Ba2NF [R-3m], at 6 GPa by DD-RSH-CAM => theoretical electronic band gap 2.3 eV
Zr2Ir3Cd2 [R-3m] by r²SCAN => volume per atom 19 Å³/atom
Ga3Al2N4P [R3m], ε_biax = -0.5% in the (10-10) plane by GGA-PBEsol (remark: without LO-TO splitting) => top zone-centre optical mode 723 cm^-1
CdI2-type SnSe2, under +1.12% shear between [11-20] and [0001] by r²SCAN+D3(BJ) (remark: without LO-TO splitting) => top zone-centre optical mode 251 cm^-1
AlCl3 [R-3], at 3 GPa by vdW-DF2 => wavenumber of the lowest-lying optical phonon at the Brillouin zone centre (negative if imaginary) 124.6 cm^-1
LT-TiPtGe, ε_biax = +3% in the (110) plane by optB86b-vdW => elastic strain energy 23.55 meV atom⁻¹, average in-plane stress (tensile positive) 6.777 GPa
Hf2GeN [P6_3/mmc], ε_biax = +2.4% in the (0001) plane by GGA-PBEsol => wavenumber of the lowest-lying optical phonon at the Brillouin zone centre (negative if imaginary) 65.58 cm^-1
Ta8MnMo [P-1] by HSE => bulk modulus B 215 GPa
ordered Zn0.2Cd0.8S0.4Se0.6 [R3m], ε_biax = -2% in the (0001) plane by HSE => theoretical smallest direct gap 1.496 eV, elastic strain energy 6.240 meV atom⁻¹, average in-plane stress (tensile positive) -1.922 GPa
BiSbSe2Te [P21/m] by BEEF-vdW => effective mass of electrons 0.16 m_0
GaAl2PBi2 [P3m1] by PET-OMAD-S (machine-learned potential) => volume per atom 28 Å³/atom
Li3PS4 [P-43m] by GGA-PBEsol => volume per atom 19 Å³/atom
Sr2Bi2O7 [Imma], ε_[001] = -2.4%, uniaxial by GGA-PBEsol (remark: without LO-TO splitting) => top zone-centre optical mode 657 cm^-1
ordered ZrTaSi0.5Ge0.5 [Imma] by r²SCAN+SOC => volume per atom 18 Å³/atom
ZrNbN2 [P4/mmm], under +3.38% shear between [110] and [001] by PBEsol+DMFT => theoretical electronic band gap 0.0 eV
K2NaSb [F-43m] by GGA-PBEsol (remark: doubtful) => ε_s 17